{"formula": "PbSnF8", "case": "nanosheet", "xc": "PBE", "remark": "doubtful", "electron affinity [eV]": 7.80}
{"formula": "SnCa2Se6O", "case": "nanosheet", "xc": "HSE06@PBE", "remark": "doubtful", "electron affinity [eV]": 4.09}
{"formula": "Sb2SSeI2", "case": "nanosheet, +3% biaxial strain in its plane", "xc": "PBEsol+D3(BJ)", "electron affinity [eV]": 4.31}
{"formula": "Zr2SnPtSe8", "case": "sheet", "xc": "LAK", "electron affinity [eV]": 4.98}
{"formula": "ordered W0.5Mo0.5S2", "case": "nanosheet, +2% uniaxial strain along a shortest lattice vector, other dimensions held", "xc": "revPBE", "electron affinity [eV]": 4.08}
{"formula": "Pt2SnS2Te3Se", "case": "nanosheet, -2.4% uniaxial strain along a shortest lattice vector", "xc": "vdW-DF-cx", "remark": "doubtful", "electron affinity [eV]": 4.29}
{"formula": "BiSbTe3", "case": "sheet", "xc": "r2SCAN", "electron affinity [eV]": 4.20}
{"formula": "Al4TeSe2S", "case": "sheet", "xc": "r2SCAN", "remark": "doubtful", "electron affinity [eV]": 3.73}
{"formula": "Bi3SbTe6", "case": "sheet, +2.4% uniaxial strain along a shortest lattice vector", "xc": "RPBE", "electron affinity [eV]": 4.47}
{"formula": "ordered In0.5Ga0.5S0.5Se0.5", "case": "nanosheet", "xc": "HSE06@PBE", "remark": "doubtful", "electron affinity [eV]": 4.44}
{"formula": "ZnMgAsCl", "case": "nanosheet, +0.5% biaxial strain in its plane", "xc": "PBE", "remark": "doubtful", "electron affinity [eV]": 3.95}
{"formula": "GeBiSbTe4", "case": "nanosheet, +1% uniaxial strain in its plane, at right angles to a shortest lattice vector", "xc": "LDA", "electron affinity [eV]": 4.44}
{"formula": "Sb2Te3", "case": "sheet", "xc": "HSE06", "electron affinity [eV]": 4.29}
{"formula": "ordered Sn0.5Ge0.5O2", "case": "nanosheet, -1.6% uniaxial strain along a shortest lattice vector", "xc": "HSE06", "electron affinity [eV]": 4.99}
{"formula": "SnGeTe2", "case": "sheet", "xc": "HSE06", "remark": "doubtful", "electron affinity [eV]": 3.10}
{"formula": "PtPdSe2S2", "case": "sheet, +1.5% uniaxial strain along a shortest lattice vector, other dimensions held", "xc": "PBEsol+SOC", "remark": "doubtful", "electron affinity [eV]": 4.56}